DFT results

At the PBEsol on HSE06 geometries level, the point defect Y_Si in β-Si3N4 (P63/m) (charge 0, spin 1/2, about Cs symmetry, nucleus: N with 3 Si at 1.75 to 1.78 Å, 2.84 Å from the atom with the most spin, mean of 2 alike) shows a ¹⁴N Fermi contact hyperfine constant of 4.88 MHz, a dipolar hyperfine coupling T of ¹⁴N (A∥ = A_iso + 2T) of 4.76 MHz, a ¹⁴N nuclear quadrupole coupling constant of -1.27 MHz and a spin density integrated over the atom's Voronoi cell of 0.091 electrons.